C₉H₁₂ClN₃O₃Zn (P1̄, no. 2) was studied in r2SCAN+rVV10, where its effective mass of electrons at an angle of 16° to the crystallographic c axis equals 1.9 m0, its m_e* at 25° from the (010) plane normal equals 4.2 m0 and its electron eff. mass (8° off the (100) normal) equals 26 m0.

Within r2SCAN, O₁₃S₂Sc₂Te₂ (P1̄, no. 2) is found to have a mean Bader basin volume V_Bader of Sc of 8.5 Å3, a mean Bader basin volume V_Bader of Te of 18.2 Å3, a mean Bader basin volume V_Bader of S of 3.3 Å3 and a mean Bader basin volume V_Bader of O of 15.0 Å3.

Within r2SCAN, Cu3AsSeS3 (Cm) is found to have a number of electrons in occupied 3d states per Cu atom of 9.7, an E_F-referenced center of mass of the occupied Cu 3d partial DOS of -2.40 eV, a number of electrons in occupied 4s states per As atom of 1.6, an E_F-referenced center of mass of the occupied As 4s partial DOS of -13.02 eV, a number of electrons in occupied 4p states per As atom of 2.8 and a number of electrons in occupied 4p states per Se atom of 4.6.

VPd5Au2 (Pbam) was studied in r2SCAN, where its volume per atom equals 15.4 Å³/atom.

Within r2SCAN shifted to the HSE06 gap, KHgPdF6 (C2) is found to have a direct absorption onset at α = 1 μm⁻¹ of 3.10 eV, a calculated E_onset − E_g of 0.03 eV, a direct absorption onset at α = 10 μm⁻¹ of 5.84 eV, a coefficient of direct absorption for 589 nm light of 0.00 per μm and an ideal PCE at 0.5 μm absorber thickness (direct transitions only) of 1.0 %.

La₄Te₃ (I4̄3d, no. 220) was studied in r2SCAN+rVV10, where its λ at the reflectance dip equals 400 nm and its dip reflectance equals 18 %.

Ba₂GaO₅Sc (Imma, no. 74) was studied in GW (G0W0 from r2SCAN), where its calculated VBM–CBM gap equals 4.92 eV.

Cs2TlVF6 (R-3m) was studied in r2SCAN+U, where its energy offset ΔE to the next same-spin valence band equals 0.00 eV and its energy offset to the valence-band maximum of the other spin channel equals 1.95 eV.